In4Ga4SSe7 (space group Pm), +1.2% uniaxial strain along [010] / CHGNet 0.3.0+D3(BJ) (machine-learned potential) / E_strained − E_unstrained 0.183 meV atom⁻¹ / applied uniaxial stress (σ > 0 for tension) 0.186 GPa